{"compound": "W on Ga's site with added H near the interface of amorphous SiO2 on amorphous InGaZnO4 (model 2)", "system": "2.5 Å into the amorphous InGaZnO4 from interface 1", "method": "DFT-HSE06", "remark": "one site in one model; a metastable level; the glass itself may hold the carrier; the passivant doesn't stay bonded at the defect; includes a wider rearrangement of the stack; an unsure charge correction; its depth differs with its charge; this method missed its lab check", "(+3/+2) charge transition level above the VBM of amorphous InGaZnO4 [eV]": 2.32}